[rVV10] Pb2TeBr2 (No. 12): atomic volume = 35.6 Å³/atom